formula, symmetry, case, functional, strain energy per atom [meV/atom], average in-plane stress (tensile positive) [GPa]
BYNO, "Fm-3m, No. 225", biaxially strained by +2.4% in the (001) plane, PBEsol, 15.93, 7.065